Calculated properties

| compound | space group | system | theory | remark | result |
|---|---|---|---|---|---|
| WTiSi3C5 | P3m1 | -0.8% uniaxial strain along [11-20] | SevenNet-l3i5 (machine-learned potential) | - | energy relative to the unstrained structure 0.547 meV atom⁻¹; uniaxial stress (+ tensile, − compressive) -1.912 GPa |
| B₂PAs | P-4m2 | -2.4% uniaxial strain along [100] | rMS-RPBEl | - | energy relative to the unstrained structure 8.482 meV atom⁻¹; uniaxial stress (+ tensile, − compressive) -8.901 GPa |
| Pb₃SnF₄Br₄ | Cm | +1.6% uniaxial strain along [010] | optB88-vdW | doubtful: the cells may differ in a second way, such as a distortion that only some of them made, so their differences needn't come from the stated change | energy relative to the unstrained structure 1.640 meV atom⁻¹; uniaxial stress (+ tensile, − compressive) 0.660 GPa |
| calcium manganese phosphide CaMn₂P₂ | P-3m1 | +1.5% uniaxial strain along [0001], other dimensions held | HISS | doubtful | energy relative to the unstrained structure 1.568 meV atom⁻¹; uniaxial stress (+ tensile, − compressive) 1.561 GPa |
| manganese zinc carbide Mn₃ZnC | Pm-3m | +2.4% biaxial strain in the (110) plane | GGA-PBEsol | doubtful | energy relative to the unstrained structure 7.073 meV atom⁻¹ |
| CuAu-type InCuSe₂ | - | +3% biaxial strain in the (001) plane, other dimensions held | PET-OMAD-S+D3(BJ) (machine-learned potential) | - | energy relative to the unstrained structure 17.32 meV atom⁻¹; average in-plane stress (tensile positive) 3.702 GPa |
| La4S2TeSeH4 | C2/m | +1.6% biaxial strain in the (001) plane | mBEEF | - | energy relative to the unstrained structure 4.250 meV atom⁻¹; average in-plane stress (tensile positive) 2.235 GPa |
| scheelite ZrGeO₄ | - | +1.5% biaxial strain in the (001) plane, other dimensions held | rigid-ion Morse (force field) | - | energy relative to the unstrained structure 9.778 meV atom⁻¹; average in-plane stress (tensile positive) 9.530 GPa |
| InAl2GaAs2Sb2 | Pm | +1.5% biaxial strain in the (010) plane | r2SCAN meta-GGA | - | energy relative to the unstrained structure 4.759 meV atom⁻¹; average in-plane stress (tensile positive) 1.840 GPa |
| cristobalite-type AlPO4 | I-4 | +2.25% uniaxial strain along [100] | r2SCAN meta-GGA | - | energy relative to the unstrained structure 0.654 meV atom⁻¹; uniaxial stress (+ tensile, − compressive) 1.151 GPa |
| fergusonite NbLuO₄ | C2/c | -1% biaxial strain in the (001) plane | GGA-PBEsol | - | energy relative to the unstrained structure 1.720 meV atom⁻¹; average in-plane stress (tensile positive) -2.412 GPa |
| ordered Sn₀.₁₂₅Si₀.₈₇₅ | Cm | -1.6% biaxial strain in the (001) plane | GFN1-xTB (tight binding) | - | energy relative to the unstrained structure 5.265 meV atom⁻¹; average in-plane stress (tensile positive) -2.324 GPa |
| rhombohedral ZnIn2S4 | R3m | +0.5% biaxial strain in the (0001) plane | rVV10 | - | energy relative to the unstrained structure 0.420 meV atom⁻¹; average in-plane stress (tensile positive) 0.558 GPa |
| SrBa₂H₃O₃Br₃ | R3 | +2% uniaxial strain along [11-20] | GGA-PBEsol | - | energy relative to the unstrained structure 0.909 meV atom⁻¹; uniaxial stress (+ tensile, − compressive) 0.721 GPa |
| CuPt-ordered Ga₀.₅Al₀.₅As | - | +0.75% biaxial strain in the (0001) plane | r2SCAN meta-GGA | - | energy relative to the unstrained structure 1.294 meV atom⁻¹; average in-plane stress (tensile positive) 1.260 GPa |
| Pb₄SSe₂Te | P4/mmm | +1% biaxial strain in the (001) plane | r2SCAN meta-GGA | - | energy relative to the unstrained structure 2.448 meV atom⁻¹; average in-plane stress (tensile positive) 1.260 GPa |